Relaxed structures from a DFT study of the aqueous cleavage of the Si-H bond of Si(SiH3)2(OH)-H (a cluster model of silicon) by OH⁻ with N(CH3)4⁺; 3 further explicit waters, its parts already together

They can include metastable forms and fragments. Learned potentials proposed many of the starting structures.

The reactants' complex (4 C, 27 H, 1 N, 5 O and 3 Si atoms, singlet), relaxed in B3LYP-D4 in a continuum of water:
40
pbc="F F F"
O 1.013 -1.285 -1.271
Si 2.368 -0.442 -1.523
Si 3.74 -0.34 0.398
Si 1.954 1.777 -2.221
H 3.231 -1.037 -2.6
O 0.288 -2.595 0.889
C -1.692 2.174 2.665
N -1.38 1.361 1.446
C -2.227 0.124 1.438
C -1.665 2.171 0.218
C 0.067 0.971 1.459
O 0.481 -3.675 -2.394
O -2.008 -3.1 -0.678
O -1.408 -0.726 -2.109
H -0.453 -0.877 -1.827
H 3.05 0.332 1.535
H 4.141 -1.696 0.873
H 4.993 0.423 0.13
H 1.351 2.608 -1.142
H 3.219 2.45 -2.637
H 1.021 1.829 -3.384
H -0.394 -3.809 -1.99
H -1.059 3.07 2.657
H -2.752 2.454 2.635
H -1.482 1.566 3.553
H -1.999 -0.46 2.337
H -3.282 0.425 1.435
H -1.991 -0.454 0.539
H -2.728 2.442 0.219
H -1.04 3.071 0.243
H -1.425 1.564 -0.662
H 0.27 0.368 0.568
H 0.676 1.882 1.453
H 0.263 0.386 2.365
H 0.12 -1.959 1.599
H 0.755 -2.793 -2.021
H -1.281 -2.993 -0.024
H -1.941 -2.281 -1.217
H -1.412 -0.879 -3.065
H 0.617 -2.044 0.114

The products' complex (4 C, 27 H, 1 N, 5 O and 3 Si atoms, singlet), relaxed in B3LYP-D4 in a continuum of water:
40
pbc="F F F"
O -2.114 0.572 0.903
Si -0.964 1.776 1.097
Si -1.501 2.913 3.107
Si -1.327 3.191 -0.765
H 1.219 1.908 -3.675
O 0.919 -0.691 2.885
C -0.254 -2.367 -0.129
N 0.535 -2.013 -1.354
C 1.98 -1.854 -0.984
C 0.024 -0.725 -1.923
C 0.396 -3.103 -2.373
O 0.544 1.235 1.168
O -1.735 -1.33 2.871
O 2.316 1.933 -0.65
H -2.081 -0.135 1.593
H -2.89 3.46 3.127
H -1.382 2.005 4.287
H -0.587 4.065 3.363
H -2.728 3.698 -0.824
H -0.437 4.386 -0.714
H -1.057 2.499 -2.059
H 0.822 0.081 2.233
H -1.307 -2.474 -0.413
H -0.137 -1.561 0.601
H 0.133 -3.31 0.274
H 2.061 -1.056 -0.238
H 2.542 -1.59 -1.887
H 2.34 -2.804 -0.572
H 0.604 -0.487 -2.822
H 0.152 0.058 -1.169
H -1.037 -0.848 -2.17
H -0.665 -3.203 -2.631
H 0.774 -4.036 -1.939
H 0.981 -2.828 -3.258
H 1.235 -0.294 3.709
H 1.948 1.845 -3.886
H -2.14 -1.069 3.712
H -0.766 -1.149 2.984
H 1.627 1.651 0.026
H 1.956 1.653 -1.504

An intermediate (4 C, 27 H, 1 N, 5 O and 3 Si atoms, singlet), relaxed in B3LYP-D4 in a continuum of water:
40
pbc="F F F"
O 1.589 1.589 -1.912
Si 1.9 0.523 -0.419
Si 2.623 -1.292 -1.738
Si 3.518 2.012 0.445
H 0.452 0.698 -0.143
O 1.926 -0.484 1.144
C -2.435 -0.383 0.834
N -2.237 -1.565 -0.068
C -1.088 -2.388 0.433
C -1.941 -1.088 -1.458
C -3.483 -2.399 -0.08
O 0.257 3.697 -0.971
O 0.434 0.809 2.922
O -0.451 3.208 1.722
H 2.377 1.814 -2.429
H 3.495 -2.26 -1.008
H 3.377 -0.878 -2.96
H 1.456 -2.086 -2.231
H 4.564 1.324 1.261
H 2.894 3.02 1.356
H 4.243 2.799 -0.598
H 1.011 0.288 2.29
H -1.522 0.222 0.818
H -3.287 0.198 0.462
H -2.634 -0.75 1.848
H -0.945 -3.235 -0.248
H -0.192 -1.759 0.456
H -1.329 -2.743 1.441
H -1.804 -1.963 -2.104
H -2.787 -0.484 -1.806
H -1.026 -0.486 -1.43
H -4.309 -1.783 -0.454
H -3.319 -3.26 -0.738
H -3.687 -2.734 0.944
H 0.748 2.929 -1.385
H -0.554 3.788 -1.492
H 2.799 -0.798 1.426
H -0.36 0.266 3.036
H -0.104 2.35 2.052
H -0.167 3.283 0.785

An intermediate (4 C, 27 H, 1 N, 5 O and 3 Si atoms, singlet), relaxed in B3LYP-D4 in a continuum of water:
40
pbc="F F F"
O 1.343 -0.747 -3.642
Si 0.235 -0.252 -2.503
Si -1.259 -2.031 -2.071
Si -0.863 1.649 -3.347
H 2.295 -1.389 -0.035
O 0.984 0.187 -1.105
C -1.751 0.975 0.953
N -1.27 0.286 2.195
C -2.352 0.313 3.232
C -0.056 0.993 2.719
C -0.918 -1.136 1.876
O 2.884 -2.516 -2.224
O 1.883 2.519 -0.094
O 3.488 0.546 1.259
H 1.952 -1.448 -3.293
H -1.81 -2.587 -3.338
H -0.585 -3.142 -1.343
H -2.411 -1.581 -1.241
H -1.87 2.123 -2.36
H -1.573 1.347 -4.62
H 0.098 2.758 -3.601
H 1.577 -0.556 -0.591
H -0.947 0.945 0.209
H -2.635 0.445 0.581
H -2.003 2.012 1.207
H -3.23 -0.208 2.832
H -2.596 1.359 3.452
H -1.984 -0.192 4.133
H 0.726 0.957 1.953
H 0.277 0.482 3.63
H -0.328 2.032 2.94
H -1.811 -1.635 1.479
H -0.584 -1.626 2.798
H -0.114 -1.139 1.131
H 2.512 -3.411 -2.187
H 2.694 -2.125 -1.32
H 1.513 1.722 -0.553
H 2.393 2.985 -0.773
H 3.076 -0.227 0.797
H 3.019 1.313 0.867
